Calculations on a C atom (bonded to 3 H and O) of intact adsorbed SiMe3(OMe) on bare (110) face of NiAl (adsorption density 1.08 nm⁻²) with r²SCAN on r²SCAN+rVV10 geometries (remark: the hole is probably overscreened in this small cell) yield a Bader charge of C (with the core hole, counting its charge) of -0.64 e and an adsorbate's gain of Bader electrons with the core hole (which overstates the charge transfer) of 0.39.

Calculations on t-Hf0.5Zr0.5O2:Ga (P42/nmc) with 12.5% Ga on the cation sublattice and 3.12% charge-compensating V_O on the O sublattice (epitaxial constraint: polar phase (111), biaxial strain -2%, orientation of lowest energy for this phase, 1 SQS, Hf14Zr14Ga4O62) with r²SCAN+rVV10 (remark: the tetragonal cell is distorted, and is tetragonal only on average) yield a density of 8.014 g/cm³ and an effective polar phonon frequency of 279 cm-1.

With r²SCAN+rVV10, we obtain for a Si atom (bonded to 3 H and N, and to O of the surface) of intact adsorbed trisilylamine on amorphous InGaZnO4 bearing 6.9 OH groups per square nanometer (adsorption density 0.86 nm⁻²) (remark: one small patch, and a learned potential made the glass; the surface is metastable, as it has a lower form; at best metastable, as a reacted form is lower) a shortest bond length Si-H of 1.48 Å, a longest bond length Si-H of 1.49 Å, a bond length Si-N of 1.87 Å, a bond length Si-O (to the surface) of 2.00 Å and a height above the adsorbate-free surface's top heavy atom of 0.5 Å.

With rev-vdW-DF2, we obtain for CHCC surface species on an Al3Ta(110) slab with aluminum termination a net Bader charge on the adsorbate of -2.86 e, a work function change on adsorption (one adsorbate per 1.4 nm²) of 0.12 eV and a highest harmonic wavenumber of the adsorbate of 2948 cm-1.

Calculations on the reaction CHNH* → CH* + NH* on Al-terminated γ-TiAl(110) with harmonic transition-state theory on optB88-vdW//rev-vdW-DF2 (remark: the same calculation in rev-vdW-DF2 missed its lab check on barriers) yield a log10 of the forward rate constant in s⁻¹ (200 °C) of 10.1, a log10 of the forward rate constant in s⁻¹ (300 °C) of 10.7, a log10 of the forward rate constant in s⁻¹ (400 °C) of 11.1 and a log10 of the backward rate constant in s⁻¹ (300 °C, per site at unit coverages) of -2.6.

Calculations on Ru(EtCp)(dmpd) adsorbed on Ru(0001) precovered with 7.5 NH per nm² (1.59 nm² cell, dmpd: 2,4-dimethylpentadienyl) with rev-vdW-DF2 (remark: this method missed its lab check on clean surfaces; it binds differently on the clean surface) yield a change in adsorption energy from the clean surface (positive if weaker) of 0.66 eV.

Calculations on the Ta interstitial in monoclinic hafnium oxide (P2_1/c) (total spin moment of 0 μB in the +3 charge state and 1 μB in the +2 charge state) with DD-r²SCAN + one-dimensional multiphonon theory with HSE06 coupling (remark: the spin is unsure; a lower electronic state was found; other routes probably dominate; such values missed their lab check badly, and real capture can be far faster) yield a direct multiphonon capture cross-section at 300 K (electron capture at charge +3) of 1.1e-20 cm².

With LAK on r²SCAN geometries, we obtain for an In atom (neighbours O at 2.06, 2.09, 2.13, 2.19 and 2.34 Å; nearest metal Zn at 3.13 Å; 4.54 Å from the defect) at an O vacancy (charge +1; the missing O was bonded to 2 In and 2 Zn; nearest metals Zn at 2.0 Å, Zn at 2.0 Å, In at 2.5 Å, In at 2.7 Å and Zn at 2.8 Å) in amorphous InGaZnO_x (In/Ga/Zn molar ratio 5/1/3) (remark: a learned potential made the glass; it may ionize in a larger cell; this form is never the stable one in HSE06) a net s spin on the atom (in its PAW sphere) of 0.004 electrons, a net p spin on the atom (in its PAW sphere) of 0.001 electrons and a net d spin on the atom (in its PAW sphere) of 0.001 electrons.

With rev-vdW-DF2, we obtain for IrF adsorbed on Ir(111) precovered with 3.9 CO per nm² (1.03 nm² cell) (remark: this method missed its lab check on clean surfaces) a formation energy (against Ir(s), HF(g) and H2(g)) of 1.10 eV and a change in adsorption energy from the clean surface (positive if weaker) of 0.40 eV.

Calculations on the reaction MoCp2Cl* + Al(CH3)3Cl* → Mo(CH3)Cp2Cl* + Al(CH3)2Cl* on Mo(110) with harmonic transition-state theory on r²SCAN+rVV10//rev-vdW-DF2 (remark: the same calculation in rev-vdW-DF2 missed its lab check on barriers; close to its periodic image, so may depend on the cell's size; the barrier may be far too high, as the path may not begin at the reactant's lowest pose; only an estimate, as no saddle converged) yield a log10 of the backward rate constant in s⁻¹ (300 °C, per site at unit coverages) of -16.3.

Calculations on the reaction GeO(OH)2(g) + e⁻ → Ge(OH)2(g) + O⁻(g) with PBE0-D3(BJ)//ωB97X-D3(BJ) (remark: not checked against measurements) yield a thermochemical threshold energy at 0 K of 2.02 eV.

With transition-state theory on r²SCAN+rVV10 (no better than guessing on published processes), we obtain for the initial uptake of tetrakis(dimethylamido)hafnium after the inhibitor aniline (100 Pa; a full layer wherever it stays) on bare W(110) versus 4H-SiC(0001), with one H on each top Si atom (precursor at 10 Pa) (remark: this method missed its lab check on sticking probabilities; first steps on ideal surfaces, not a film's selectivity; this approach missed its lab check on selectivity; uptake on H-terminated SiC is rough; uptake on W(110) is rough) a log10 of the uptake rate on W(110) over that on H-terminated SiC (150 °C) of 10.7, a log10 of the uptake rate on W(110) over that on H-terminated SiC (250 °C) of 8.4 and a log10 of the uptake rate on W(110) over that on H-terminated SiC (350 °C) of 6.8.

With PBEsol ΔSCF on r²SCAN+rVV10 geometries, we obtain for an N atom (in C4H13N2Si; bonded to 2 C and Si; accepting an H bond from O; one of 2 alike) of the adsorbed product of the step O-H* + SiH(NMe2)3 → O-SiH(NMe2)2* + HNMe2 on hydroxylated α-Al2O3(0001), with 15.3 bridging OH per nm² (coverage 0.73 per nm²) (remark: its lab check passed, but had no case like this; the product may have lower forms) a core-level N 1s binding energy (from the vacuum level of the adsorbate-free surface, calibrated to one measured line) of 403.23 eV.

Calculations on perovskite-structured SrZrO3 (film orientation: (001), biaxial strain: -3%, SG: P21/m) with DFT-PBEsol (remark: not checked against measurements) yield a strain energy relative to the stress-free cell of 116.8 meV per formula unit and a mean in-plane stress (positive if tensile) of -9.3 GPa.

With RPBE on rescaled r²SCAN geometries, we obtain for a freestanding 0.61-nm-thick (100)-oriented thin film of scandium trialuminide (Pm-3m) (3 atomic layers, Al-terminated on both sides, ordered N adlayer of 6 atoms/nm² on the top surface, T = 300 K, transport along [010]) (remark: not checked against measurements) a ballistic conductance per width of 2.84 G₀/nm, a ballistic conductance per cross-sectional area of 0.354 ×10¹⁵ S/m², a ratio to the bulk's ballistic conductance per area of 0.618, a ratio to the bulk's conductivity (at the same constant relaxation time) of 0.360 and a ratio to the clean film's ballistic conductance (along the same crystal direction) of 0.501.

With rev-vdW-DF2, we obtain for the SiH2OC(CH3)(CHC(CH3)(O)) surface species on Pt(111) (remark: some starts fell apart, so it may be short-lived) a net Bader charge on the adsorbate of 0.55 e, a work function change on adsorption (one adsorbate per 1.29 nm²) of -0.99 eV and a highest harmonic wavenumber of the adsorbate of 3057 cm-1.

With PBE0-D3(BJ)//ωB97X-D3(BJ), we obtain for the gas-phase dissociation AsCl2(OEt) → AsCl2 + OEt (remark: not checked against measurements; a structure keeps a stray imaginary mode) a bond dissociation energy at 0 K of 2.99 eV.

Calculations on the gas-phase abstraction pathway from PtCl2(CO)2 + H to PtCl(CO)2 + HCl with r²SCAN-D4//ωB97X-D3(BJ) (remark: the same calculation in ωB97M-V missed its lab check on transition metals' reaction enthalpies; strong spin-orbit coupling is left out) yield a reaction enthalpy at 298 K of -102.5 kJ/mol.

With RPBE//rev-vdW-DF2, we obtain for cyclo[C(CHC)CHCHCHCH] adsorbed on Rh(111) precovered with 4.0 CO per nm² (1.01 nm² cell) (remark: the same calculation in rev-vdW-DF2 missed its lab check on clean surfaces) a formation energy (against CH4(g) and H2(g)) of 8.72 eV and a change in adsorption energy from the clean surface (positive if weaker) of 0.03 eV.

Calculations on tantalum cluster (n = 4) on a bare MgO(100) substrate (lowest-energy geometry found, no chemical reaction with the support) with r²SCAN+rVV10 (remark: this method missed its lab check) yield a binding energy per atom against isolated adatoms (positive if bound) of 3.09 eV, an energy to detach one atom as an isolated adatom of 5.13 eV, an energy per atom relative to the bulk metal of 3.27 eV, a binding energy per atom against free atoms (positive if bound) of 5.03 eV and an energy to split into adsorbed clusters of 2 and 2 atoms of 4.78 eV.

With ωB97X-D3(BJ), we obtain for gaseous TaCl4(OH)⁺ (doublet, cation of: tetrachloro(hydroxo)tantalum) a Hirshfeld charge on the Ta atom of 0.75 e, a least positive Hirshfeld charge on one Cl atom of 0.02 e, a most positive Hirshfeld charge on one Cl atom of 0.10 e, a Hirshfeld charge on the hydroxo ligand of 0.02 e, a Hirshfeld spin population on the Ta atom of 0.01 and a lowest Hirshfeld spin population on one Cl atom of 0.00.

With DFT-HSE06, we obtain for wurtzite GaN with 8.33% Mg on the cation sublattice and 8.33% O on the anion sublattice (fully relaxed, single Ga44Mg4N44O4 SQS, single domain) (remark: not checked against measurements) an elastic constant C11 of 343 GPa, an elastic constant C12 of 130 GPa, an elastic constant C13 of 97 GPa, an elastic constant C33 of 366 GPa and an elastic constant C44 of 93 GPa.

With ωB97X-D3(BJ), we obtain for gaseous Nb(C2H5)Br4 a dipole moment of 1.80 D.

With DFT-HSE06, we obtain for the Zn interstitial in diamond-cubic germanium (total spin moment of 0 μB in the +2 charge state and 1 μB in the +1 charge state) a transition level above valence band (+2/+1) of 0.08 eV and a transition level below conduction band (+2/+1) of 0.71 eV.

With RPBE on r²SCAN geometries, we obtain for dissolved Co in Nb4N3 (I4/mmm) (rich limits set by the pure elements or spontaneous vacancies, ignoring other compounds) (remark: the same calculation in r2SCAN missed its lab check; this route is in doubt) an equilibrium activation energy of diffusion by Nb vacancies, from its most stable site (Nb-rich) of 4.23 eV and an equilibrium activation energy of diffusion by Nb vacancies, from its most stable site (N-rich) of 2.86 eV.

Calculations on a Hf atom (bonded to 5 O at 1.89 to 2.12 Å; 3.5 Å from the defect's centre; 3.4 Å into the amorphous HfO2 from the electrode's outer plane) at La on Hf's site (2.9 Å into the amorphous HfO2 from the electrode's outer plane) in a stack of a-HfO2 between two TiN(001) contacts (5.2 extra O/nm²) with PBEsol ΔSCF on r²SCAN geometries (remark: atoms' shifts narrowly missed their lab check; one small model of the interface; the stack has a lower, rebuilt form; includes a wider rearrangement of the stack; atoms move off their sites; the shift's zero is unsure by a few tenths of an eV; the frozen core made Hf's shifts 21% too large in test molecules) yield a core-level Hf 4f binding-energy shift (relative to the mean line 3 to 5.5 Å from the metal in the amorphous HfO2 without the defect) of -0.71 eV, an initial-state part of the Hf 4f shift (relative to the mean line 3 to 5.5 Å from the metal in the amorphous HfO2 without the defect) of -0.81 eV and a final-state (screening) part of the Hf 4f shift (relative to the mean line 3 to 5.5 Å from the metal in the amorphous HfO2 without the defect) of 0.10 eV.

With r²SCAN ΔSCF on HSE06 geometries, we obtain for an added F atom (bonded to 2 Si at 1.67 to 2.02 Å with an angle of 134°; 1.9 Å into the amorphous SiO2 from the interface) at an O vacancy with added F (charge +1; 1.8 Å into the amorphous SiO2 from the interface) in a stack of SiO2 on Si0.75Ge0.25(001) strained to Si (remark: atoms' shifts narrowly missed their lab check; one small model of the interface; the alloy is an ordered stand-in) a core-level F 1s binding energy (from the valence band maximum of Si0.75Ge0.25, calibrated to one measured line) of 688.47 eV.

With ωB97M-V/SMD//B3LYP-D4 with no outer waters, we obtain for the aqueous species In(C4H5O4)(OH)(H2O)4⁺ (octahedral, singlet, ligand bound by 1 carboxyl O, protonated at carboxyl O; ligand, in any protonation state: succinate) a Wiberg bond order from In to the ligand's carboxyl O of 0.37, a Wiberg bond order from In to hydroxide of 0.49, a lowest Wiberg bond order from In to water of 0.29 and a highest Wiberg bond order from In to water of 0.32.

With r²SCAN + transition-state theory with r²SCAN vibrations, we obtain for the Au adatom on Al-terminated P21/m AuAl(001) (ideal cut, lowest-energy termination, cell with β = 92°) (remark: this method missed its lab check on pure metals' adatoms; its lowest form is Al vacancy plus Al adatom plus Au adatom; a lower path may exist; this ideal face wouldn't be stable in equilibrium) a log10 of the defect's own diffusion coefficient in cm²/s at 300 °C (along [010]) of -7.4, a log10 of the surface mass-transport diffusivity δD in cm³/s at 100 °C (along [010], stoichiometric crystal) of -21.7, a log10 of the surface mass-transport diffusivity δD in cm³/s at 300 °C (along [010], stoichiometric crystal) of -17.6 and a log10 of the surface mass-transport diffusivity δD in cm³/s at 400 °C (along [010], stoichiometric crystal) of -16.4.

With r²SCAN+rVV10, we obtain for one Kr atom in Si28B6P4O75 glass (a borophosphosilicate with Si, B and P in the atomic proportions 14:3:2) (transition state at the bottleneck of one simulation cell, in a ring of 7 Si, 1 B, 3 P and 11 O atoms, centered 2.3 Å from the nearest atom of the unperturbed glass, shortest contact Kr–O 2.76 Å) (remark: the glass is a bond-switching model) a Bader charge of Kr of 0.02 e, a largest displacement of an atom of the glass of 0.69 Å and a strain energy of the glass of 0.64 eV.

With r²SCAN+rVV10, we obtain for a coherent epitaxial Cu film on Mo(110) a lower principal misfit strain (positive if stretched) (against its own fcc (111)) of 1.9 %, a higher principal misfit strain (positive if stretched) (against its own fcc (111)) of 24.8 % and a biaxial misfit strain (positive if stretched) (against bcc (110) at the same volume per atom) of 11.2 %.

With PBEsol ΔSCF on r²SCAN+rVV10 geometries, we obtain for a surface Y atom (bonded to 3 O and 3 F; 1.0 Å below the surface's top heavy atom; one of 2 alike) of fluorinated bixbyite Y2O3(111) with a surface F density of 9.3 × 10¹⁴ cm⁻² (remark: its lab check passed, but had no case like this; one of several forms of this termination; its calibration, in a metal, may not carry over; less sure for a transition metal in a compound) a core-level Y 3d5/2 binding energy (from the vacuum level, calibrated to one measured line) of 162.23 eV.